DFT results

| Crystal | Symmetry | Case | Method | Remark | Result |
|---|---|---|---|---|---|
| CsK₂Na₂H₅ | C2/m, monoclinic | - | SevenNet-l3i5 (machine-learned potential) | - | heat of formation -0.15 eV/atom |
| Fe3N2 | I4/mmm | -0.75% uniaxial strain along [100] | PBEsol+SOC | not the ground state | DOS near E_F (about ±0.4 eV) 1.171 states/eV per atom; maximum local spin moment 2.480 μB; maximum on-site orbital magnetic moment (absolute value) 0.070 μB |